First-principles data

Crystal, Space group, Case, Theory, Energy of a vacancy of the most electronegative element [eV], Change of the net moment by a vacancy [μB]
TiPt2Al7 intermetallic, I4/mmm, neutral vacant Pt site (Va_Pt), r2SCAN meta-GGA, 3.99, 0.00